Simulation summary

## titanium (Ti), thin (10-10)-oriented layer, ≈11 Å thick, Ti → Al substitution at the outermost Ti sites
DFT (PBE) results
D(E) averaged from about 0.2 eV below to about 0.2 eV above EF: 1.121 states/eV per atom

## intermetallic TaRu3 (space group Pm-3m), (111) face, 8.9 Å thin film
DFT (PBEsol) results
D(E) averaged from about 0.2 eV below to about 0.2 eV above EF: 1.032 states/eV per atom

## ordered W0.4Mo0.6 (space group C2/m), (100) face, 12.8 Å thin film
DFT (PBE) results
D(E) averaged from about 0.2 eV below to about 0.2 eV above EF: 0.731 states/eV per atom

## ordered Zr0.2Ti0.8N (space group Immm), (001) face, 7.6 Å thin film
DFT (PBEsol) results
D(E) averaged from about 0.2 eV below to about 0.2 eV above EF: 0.533 states/eV per atom